Computed values

| Crystal | Symmetry | Functional | Lowest ω_opt(Γ) (< 0 if imaginary) [1/cm] |
|---|---|---|---|
| trigonal HfZr3Ti2N6 | P-3m1 | SevenNet-l3i5 (machine-learned potential) | 77.81 |
| cubic Cs2CdPbCl6 | Fm-3m | PET-MAD-S 1.6 (machine-learned potential) | -48.41 |